| compound | symmetry | case | method | volume per atom [Å³/atom] |
|---|---|---|---|---|
| ordered Ta$_{0.5}$Nb$_{0.5}$Co$_2$ | P6$_3$mc, No. 186 | - | PBEsol | 12.2 |
| Ru$_7$Pt | Fmm2, No. 42 | -1% uniaxial strain along [010] | PET-MAD-S 1.6 (machine-learned potential) | 13.7 |